Formula	Space group	Case	Functional	Result
trigonal WTiSiC3	P3m1, trigonal	-	HSE	calculated band-gap energy 0.00 eV
FeSb2	I4/mcm	on the lattice of FeBi2	LDA	net magnetization 0.82 μB per atom